Simulation summary

At the transition-state theory on r²SCAN+rVV10 level, MoCl5 adsorbed on a full inhibitor layer of benzenethiol (bound by PhSH → C6H5* + S* + ½ H2; 2.0 per nm²) on bare W(110) slab (at a gas pressure of 10 Pa, in a 1.48 nm² simulation cell) (remark: not checked against measurements; the inhibitors move aside, over an unknown barrier; with estimated vibrations) shows a log10 of the equilibrium fractional coverage by the intact molecule, ignoring reactions (400 °C) of 0.0.
According to transition-state theory on optB88-vdW//r²SCAN+rVV10, MoO2Cl2 adsorbed on a full inhibitor layer of butanal (bound by butanal → C4H7O* + H*; 3.8 per nm²) on clean C54-TiSi$_2$(001) surface (at a gas pressure of 10 Pa, in a 1.57 nm² simulation cell) (remark: not checked against measurements; other bonds change too; the reference layer relaxed to a lower form; the slab has a lower form; with estimated vibrations) has a log10 of the equilibrium fractional coverage by the intact molecule, ignoring reactions (400 °C) of -0.4.
At the transition-state theory on HSE06-D3(BJ)//r²SCAN+rVV10 level, HfCl4 adsorbed on a full inhibitor layer of HCOOH (bound by HCOOH + OH* → CHO2* + H2O; 4.1 per nm²), less one molecule per cell, on amorphous SiO2 with 4.1 OH per nm² (1.45 nm² cell, gas at 10 Pa) (remark: not checked against measurements; one patch of a glass that a learned potential made; the slab has a lower form; with estimated vibrations) shows a log10 of the equilibrium fractional coverage by the intact molecule, ignoring reactions (250 °C) of -3.3.
According to transition-state theory on rev-vdW-DF2//r²SCAN+rVV10, (tert-butyl)phosphine adsorbed on a-Si$_2$N$_2$O surface with 1.7 NH$_2$ nm⁻², 3.4 OH nm⁻² and 3.4 NH nm⁻² (at a gas pressure of 10 Pa, in a 1.18 nm² simulation cell) (remark: not checked against measurements; one patch of a glass that a learned potential made; the slab has a lower form) has a log10 of the equilibrium fractional coverage by the intact molecule, ignoring reactions (250 °C) of -8.2.